DFT results

gas-phase dissociative ionization e⁻ + Zr(NH2)2(NMe2)2 → Zr(NH2)(NMe2)2⁺ + NH2 + 2 e⁻ by B2GP-PLYP-D3(BJ)//ωB97X-D3(BJ) (remark: not checked against measurements) → thermochemical threshold E_th(0 K) 9.54 eV
gas-phase dissociative electron attachment e⁻ + IrCp(CO)(NCMe) → IrCp(NCMe)⁻ + CO, NCMe: acetonitrile by B2GP-PLYP-D3(BJ)//ωB97X-D3(BJ) (remark: not checked against measurements; spin-contaminated) → thermochemical threshold E_th(0 K) 2.34 eV
gas-phase dissociative ionization e⁻ + WOF4(NHMe2) → WOF4⁺ + HNMe2 + 2 e⁻ by ωB97M-V//ωB97X-D3(BJ) (remark: not checked against measurements) → thermochemical threshold E_th(0 K) 14.08 eV
gas-phase ion-pair dissociation e⁻ + BF₂I → BFI⁺ + F⁻ + e⁻ by PBE0-D3(BJ)//ωB97X-D3(BJ) (remark: not checked against measurements) → thermochemical threshold E_th(0 K) 11.22 eV